Simulation summary

With r2SCAN+rVV10, we obtain for cubic CdTe (space group Pm3̄n, No. 223) a shear modulus μ of 7 GPa and a Young modulus of 20 GPa. In experiments on CdTe (F-43m), the shear modulus is 14.2 GPa and the Young's modulus is 38.4 GPa.
Calculations on cubic Laves phase HfCo₂ (100) with r2SCAN yield a surface energy per unit area of 2.6 J/m2.
Calculations on monoclinic Cu₂Be₁₃Te₁₄ (space group Pm, No. 6) with r2SCAN yield a magnetic moment of 0.0 μB per atom.
With r2SCAN, we obtain for hexagonal Re₁₄RuOs (space group P6̄m2, No. 187) a density of 20.65 g/cm³, a decomposition energy (negative if stable) of 1 meV per atom, a cohesive energy (E_coh) of 7.53 eV per atom and a density of states at the Fermi level of 0.76 per eV per atom.
With r2SCAN+rVV10, we obtain for Cd4AsP3 (space group P21) a shear modulus μ of 31 GPa and a Young modulus of 82 GPa.
Calculations on TiRuTe (space group F-43m) with r2SCAN yield a magnetic moment of 0.0 μB per atom.
Calculations on orthorhombic ScHfB₄ (112) (space group Immm, No. 71) with PBEsol yield a surface energy per unit area of 3.1 J/m2.
Calculations on CuCdGaS3 (space group Cm) with HSE06 yield a cell volume per atom of 21 Å3/atom.
Calculations on MgAu2Ga (space group P63/mmc) with r2SCAN yield a density of 11.20 g/cm³, a decomposition energy (negative if stable) of -21 meV per atom, a cohesive energy (E_coh) of 3.29 eV per atom and a density of states at the Fermi level of 0.21 per eV per atom.
Calculations on orthorhombic GeSbS (space group Pnna, No. 52) with HSE06+D3 yield a cell volume per atom of 27 Å3/atom.
With r2SCAN, we obtain for cubic MnRuSn (210) (space group F4̄3m, No. 216) a surface energy per unit area of 1.1 J/m2.
With Boltzmann equation in r2SCAN+U, with Mn's mass set to 72.6, we obtain for rhombohedral NiMnCr₂O₆ (space group R3, No. 146) (temperature: 300, mass of: Mn, mass: 72.6) (remark: without scattering by spins) a r2SCAN+U phonon thermal conductivity in the b direction at 300 K from the Boltzmann transport equation with one element's atomic mass changed of 25.92 W m⁻¹ K⁻¹ and a lattice thermal conductivity along the c axis at 300 K (BTE, r2SCAN+U, one element's mass altered) of 28.21 W m⁻¹ K⁻¹.